Calculations on a surface Cu atom (bonded to H and 9 Cu; 0.1 Å above the adsorbate-free surface's top heavy atom) beside intact adsorbed SiH(NMe2)3 on clean Cu(111) (adsorption density 1.14 nm⁻²) with r²SCAN+rVV10 yield a d_Cu-H of 1.70 Å, a smallest bond length d(Cu–Cu) of 2.53 Å and a longest Cu-Cu bond distance of 2.55 Å.